Simulation summary

[HSE12s] MgRh5 (R32): DOS near EF (about ±0.2 eV) = 0.932 states/eV per atom, Voigt–Reuss–Hill shear modulus = 81.25 GPa, Young's modulus (Voigt–Reuss–Hill average) = 218.1 GPa, c11 = 371.3 GPa, c12 = 162.3 GPa, c13 = 151.3 GPa
[GGA-PBEsol] Mo1 Ni1 (P4/mmm): DOS near EF (about ±0.2 eV) = 1.151 states/eV per atom, average electron speed at the Fermi level = 3.801 10⁵ m/s, Voigt–Reuss–Hill shear modulus = 95.68 GPa, Young's modulus (Voigt–Reuss–Hill average) = 255.7 GPa, c11 = 457.6 GPa, c12 = 112.5 GPa
[HSE] Sn4 Y1 Zr1 (F-43m): DOS near EF (about ±0.2 eV) = 0.906 states/eV per atom
[LDA] Ti2NAs (P63/mmc), on the lattice of Ti2NP: DOS near EF (about ±0.2 eV) = 0.322 states/eV per atom
[r²SCAN] Co2 Cu1 Nb1 (P4/mmm): DOS near EF (about ±0.2 eV) = 0.202 states/eV per atom, average electron speed at the Fermi level = 4.158 10⁵ m/s
[GGA-PBEsol] Ir1 Rh1 (P4/mmm): DOS near EF (about ±0.2 eV) = 1.087 states/eV per atom, average electron speed at the Fermi level = 6.021 10⁵ m/s, unscreened plasma energy averaged over polarisation directions = 9.910 eV, intraband plasma energy for polarisation parallel to the basal plane = 9.996 eV, Drude ħω_p (c-axis component) = 9.736 eV, directionally averaged resistivity–mean free path product = 3.647 10⁻¹⁶ Ω m²
[optB88-vdW] Mg1 Ni3 S4 (P-43m): DOS near EF (about ±0.2 eV) = 0.880 states/eV per atom
[r²SCAN] Ba1 Ge2 Si2 (P-3m1): DOS near EF (about ±0.2 eV) = 0.239 states/eV per atom, unscreened plasma energy averaged over polarisation directions = 4.167 eV, intraband plasma energy for polarisation parallel to the basal plane = 4.600 eV, Drude ħω_p (c-axis component) = 3.127 eV, directionally averaged resistivity–mean free path product = 25.02 10⁻¹⁶ Ω m², ρ0λ within the basal plane = 21.77 10⁻¹⁶ Ω m²
[vdW-DF-cx] Al3 Ir1 (P-3m1): DOS near EF (about ±0.2 eV) = 0.412 states/eV per atom
[r²SCAN+D3(BJ)-ATM] Hf1 Ta2 W3 (Cmmm), keeping the Ta2NbW3 lattice: DOS near EF (about ±0.2 eV) = 0.896 states/eV per atom
[HISS] C1 N1 Zr3 (R-3): DOS near EF (about ±0.2 eV) = 0.485 states/eV per atom
[optB86b-vdW] Au1 Hf1 Zn2 (F-43m): DOS near EF (about ±0.2 eV) = 0.341 states/eV per atom, average electron speed at the Fermi level = 6.937 10⁵ m/s
[LAK] Fe1 Pd1 Pt2 (P4/mmm), uniaxially strained by +1.5% along [110], zero transverse strain: DOS near EF (about ±0.2 eV) = 0.555 states/eV per atom, average electron speed at the Fermi level = 4.359 10⁵ m/s, largest on-site spin moment = 3.581 μB
[HSE] ScZrSi2P2 (P4mm): DOS near EF (about ±0.2 eV) = 0.349 states/eV per atom
[AM05] Cu2 Sn1 Ti1 (I4/mmm), keeping the TiPd2Sn lattice: DOS near EF (about ±0.2 eV) = 0.859 states/eV per atom, average electron speed at the Fermi level = 3.054 10⁵ m/s
[r²SCAN] MoPt2 (I4/mmm), on the lattice of TaPt2: DOS near EF (about ±0.2 eV) = 0.795 states/eV per atom, average electron speed at the Fermi level = 2.237 10⁵ m/s